Formula & Case & Functional & Remark & Result \\
\hline
free-standing (-111) slab of monoclinic (P21/c) Hf0.5Zr0.5O2 with 2 cation layers & Hf and Zr on alternating planes, each surface covered with 4 H2O per 44 Å² cell & one-shot HSE06 on r2SCAN+rVV10 orbitals and geometries & not checked against measurements & energy relative to the bulk monoclinic (P21/c) phase and free H2O at 0 K -203.3 meV per cation \\
freestanding (101)-oriented nonpolar Pbcn HfO2 thin film with a thickness of 8 cation layers & top and bottom surfaces each with 3 H2O added per 41 Å², Miller indices of the 4.9 × 5.7 × 5.2 Å cell & one-shot HSE06 on r2SCAN+rVV10 orbitals and geometries & not checked against measurements & energy relative to the bulk monoclinic (P21/c) phase and free H2O at 0 K 51.6 meV per cation; energy of the crystal that it was cut from relative to the bulk monoclinic (P21/c) phase 65.4 meV per cation \\
free-standing (110) slab of monoclinic (P21/c) ZrO2 with 8 cation layers & each surface carrying 4 added H2O per 39 Å² & r2SCAN on r2SCAN+rVV10 geometries & not checked against measurements & energy relative to the bulk monoclinic (P21/c) phase and free H2O at 0 K -187.2 meV per cation \\